{"compound": "Rb2LiGdBr6", "space_group": "Fm-3m", "method": "HSE", "calculated energy band gap [eV]": 5.1}
{"compound": "V₂Tl₅Cl₁₂", "space_group": "P1̄", "method": "r2SCAN+U+rVV10", "calculated energy band gap [eV]": 0.1}
{"compound": "UAg₂Br₆", "space_group": "R3̄", "method": "HSE", "calculated energy band gap [eV]": 2.8}
{"compound": "BiNiV2O8", "space_group": "P-3m1", "method": "HSE", "calculated energy band gap [eV]": 0.9}
{"compound": "AgInGe2O6", "space_group": "C2/c", "method": "HSE", "calculated energy band gap [eV]": 1.8}
{"compound": "Tl2Sn2Se3", "space_group": "C2/m", "method": "HSE", "calculated energy band gap [eV]": 0.2}
{"compound": "Tl₂Rb₂Te₂Se", "space_group": "C2/m", "method": "HSE", "calculated energy band gap [eV]": 0.0}
{"compound": "MnY₂O₂Se₂", "space_group": "P4̄m2", "method": "HSE", "calculated energy band gap [eV]": 3.0}
{"compound": "In₂TmLiCl₆", "space_group": "P2₁/c", "method": "HSE", "remark": "4f levels left out", "calculated energy band gap [eV]": 4.3}
{"compound": "U₂CeO₆", "space_group": "Immm", "method": "HSE", "calculated energy band gap [eV]": 0.7}
{"compound": "K₂Rb₂OI₂", "space_group": "I4/mmm", "method": "r2SCAN+rVV10", "calculated energy band gap [eV]": 1.6}
{"compound": "Zr₆O₂N", "space_group": "Pnnm", "method": "HSE", "calculated energy band gap [eV]": 0.0}